Simulation summary

Crystal & Space group & System & Functional & Remark & Engineering shear strain γ$_m$ corresponding to the stress maximum [%] \\
\hline
CoSi$_2$ & Fm$\bar{3}$m & fluorite phase, (110)[1$\bar{1}$0] shear deformation with the remaining strain components free to relax & r2SCAN & not checked against measurements; in r2SCAN an instability sets in before the peak & 50.5 \\
Y$_2$O$_3$ & Ia$\bar{3}$ & bixbyite-type, (011)[100] shear, remaining stresses relaxed & RPBE & not checked against measurements; earlier instabilities weren't tested & 22 \\